{"formula": "IrCuAl2", "sg": "P-6m2", "xc": "SOGGA11", "remark": "without LO-TO splitting", "highest Γ-point phonon frequency [cm⁻¹]": 349}
{"formula": "La-Ir-Ga compound LaIrGa5", "sg": "P4/mmm", "xc": "r2SCAN", "minimum optical phonon frequency ω_min at the Γ point (imaginary modes negative) [cm⁻¹]": 61.60}
{"formula": "lithia", "sg": "Fm-3m", "case": "ε_biax = +2.4% in the (110) plane", "xc": "r2SCAN", "crystal density [g/cm³]": 1.998, "⟨dNN⟩ [Å]": 1.983, "shortest Li–neighbor distance in the first coordination shell [Å]": 1.983, "maximum distance from Li to its first-shell neighbors [Å]": 2.028, "out-of-plane strain normal to (110) [%]": -0.957, "experiment": "unstrained Li2O (Fm-3m): density = 2.013 g/cm³ (given as specific gravity)"}
{"formula": "NaTaF6", "sg": "Fm-3m", "xc": "PBEsol", "remark": "doubtful", "hole effective mass mh* harmonically averaged over directions [m_e]": 5.621}
{"formula": "Rh-Ti-Al compound Rh4TiAl5", "sg": "P4/mmm", "case": "at the lattice parameters of Rh4CuAl5", "xc": "LDA", "electronic DOS in a window of about ±0.2 eV centered on the Fermi energy [states/eV per atom]": 0.322}
{"formula": "CrB-type yttrium monosilicide", "sg": "Cmcm", "xc": "HSE06", "minimum optical phonon frequency ω_min at the Γ point (imaginary modes negative) [cm⁻¹]": 154.7}
{"formula": "ZrPt5Sb", "sg": "P4/mmm", "xc": "r2SCAN+SOC", "average volume per atom [Å^3/atom]": 17.7}
{"formula": "ruthenium nickel silicide (RuNiSi2)", "sg": "Cm", "xc": "PBEsol", "minimum optical phonon frequency ω_min at the Γ point (imaginary modes negative) [cm⁻¹]": 159.4, "EPC constant λ": 0.349, "electronic mean free path at T = 300 K [nm]": 6.117}
{"formula": "YRhP", "sg": "P-62m", "xc": "PBEsol+DMFT", "largest persistent d-electron local moment in the paramagnet [μ_B]": 0.122, "max. d-shell μ_inst [μ_B]": 1.214, "mass enhancement m*/m": 1.106}
{"formula": "La-Lu-Pt compound LaLuPt2", "sg": "Amm2", "xc": "WC", "electronic DOS in a window of about ±0.2 eV centered on the Fermi energy [states/eV per atom]": 0.602, "average vF [10⁵ m/s]": 4.855}
{"formula": "CsRbV2N4", "sg": "F-43m", "case": "+1% uniaxial strain along [110]", "xc": "HSE06", "crystal density [g/cm³]": 4.457, "⟨dNN⟩ [Å]": 2.187, "shortest Cs–neighbor distance in the first coordination shell [Å]": 3.402, "maximum distance from Cs to its first-shell neighbors [Å]": 3.585, "mean ε_trans [%]": -0.312}
{"formula": "Bi4As2Se3S", "sg": "Cm", "xc": "PBEsol", "formation energy from the elements [eV atom⁻¹]": -0.23}
{"formula": "potassium lithium oxide (KLiO)", "sg": "Cmce", "xc": "PBEsol", "average volume per atom [Å^3/atom]": 14.5}
{"formula": "hafnium titanium vanadium silicide (HfTiVSi6)", "sg": "Cm", "xc": "PBEsol", "compression modulus [GPa]": 153}
{"formula": "Sr6Bi3I2Br", "sg": "C2/m", "xc": "WC", "formation energy from the elements [eV atom⁻¹]": -1.49}
{"formula": "HfSiO4", "sg": "I41/amd", "xc": "PBEsol", "C44 [GPa]": 112.2, "Poisson's ratio (Hill)": 0.296, "aggregate compressional wave velocity VP [km/s]": 7.394, "polycrystalline transverse sound velocity [km/s]": 3.982, "Debye temperature from elastic constants [K]": 600.7}
{"formula": "Ba5SrSSe3Te2", "sg": "Cm", "xc": "r2SCAN", "crystal density [g/cm³]": 4.796, "⟨dNN⟩ [Å]": 3.274, "a-axis length [Å]": 20.62, "lattice constant b [Å]": 4.727, "unit-cell parameter c [Å]": 9.478, "conventional unit cell angle β [degrees]": 103.3}
{"formula": "Sc-Zn-Cd-Sn compound Sc2ZnCdSn2", "sg": "Amm2", "xc": "PBEsol", "electronic DOS in a window of about ±0.4 eV centered on the Fermi energy [states/eV per atom]": 0.450, "Γ-point frequency of the computational cell's topmost phonon branch [cm⁻¹]": 221.3}
{"formula": "Ru-Ni compound Ru5Ni", "sg": "P-6m2", "case": "+1.2% uniaxial deformation along [1-100]", "xc": "PBEsol", "calculated VBM–CBM gap [eV]": 0.00}
{"formula": "magnesium beryllium zinc sulfide (MgBeZn4S6)", "sg": "P3m1", "xc": "PBEsol", "average volume per atom [Å^3/atom]": 18.9}
{"formula": "zinc tin trioxide", "sg": "Amm2", "xc": "rigid-ion Morse (force field)", "minimum optical phonon frequency ω_min at the Γ point (imaginary modes negative) [cm⁻¹]": -56.91}
{"formula": "Ag-Al compound Ag2Al3", "sg": "P-3m1", "xc": "MACE-MPA-0 (machine-learned potential)", "minimum optical phonon frequency ω_min at the Γ point (imaginary modes negative) [cm⁻¹]": 62.20}
{"formula": "Ga9NAs8", "sg": "P31m", "case": "ε_biax = +1.6% in the (10-10) plane", "xc": "PET-MAD-S 1.6+D3(BJ) (machine-learned potential)", "minimum optical phonon frequency ω_min at the Γ point (imaginary modes negative) [cm⁻¹]": 59.51}
{"formula": "Na2SrGeBr6", "sg": "R3", "xc": "r2SCAN+rVV10+SOC", "average electron effective mass [m_e]": 1.38}
{"formula": "Ti4GaGe", "sg": "P-6m2", "xc": "HSE06", "compression modulus [GPa]": 142}
{"formula": "Ga4InP2As3", "sg": "R3m", "case": "pressurized to 1 GPa", "xc": "PBEsol", "remark": "without LO-TO splitting", "highest Γ-point phonon frequency [cm⁻¹]": 372}
{"formula": "Mn-Ru-Al compound MnRuAl", "sg": "P4/nmm", "xc": "HSE06", "electronic DOS in a window of about ±0.2 eV centered on the Fermi energy [states/eV per atom]": 0.629, "shear modulus (VRH average) [GPa]": 145.9, "polycrystalline Young's modulus (Hill) [GPa]": 362.3, "C11 [GPa]": 391.5, "C12 [GPa]": 124.3, "C13 [GPa]": 177.4}
{"formula": "PbSn2SiO8", "sg": "C2/m", "xc": "HSE06", "calculated lowest direct band-gap energy E_dir [eV]": 2.017}
{"formula": "half-Heusler CoTiAs", "case": "pressurized to 4 GPa", "xc": "DD-r2SCANH", "calculated VBM–CBM gap [eV]": 1.73}
{"formula": "inverse Heusler CoTi2Si", "xc": "SevenNet-l3i5 (machine-learned potential)", "minimum optical phonon frequency ω_min at the Γ point (imaginary modes negative) [cm⁻¹]": 70.87}
{"formula": "Mg-Co-Ga compound Mg2Co3Ga", "sg": "R-3m", "case": "ε_biax = +2% in the (0001) plane", "xc": "r2SCAN", "out-of-plane strain normal to (0001) [%]": -0.746}
{"formula": "indium gallium phosphide (InGa5P6)", "sg": "P3m1", "xc": "r2SCAN", "remark": "without LO-TO splitting", "highest Γ-point phonon frequency [cm⁻¹]": 390}